SevenNet-l3i5 (machine-learned potential) gives rhombohedral Zr2Co2PSb (space group R3m) a formation energy of -0.77 eV per atom.